Computed values

uncharged aqueous species [WO(H2PO4)(OH)2(H2O)2], distorted octahedral, doublet, ligand bound by 1 phosphoryl O, protonated at phosphoryl O ×2; ligand, in any protonation state: phosphate; ωB97M-V/SMD//B3LYP-D4 with no outer waters; spin density condensed to the tungsten atom 0.96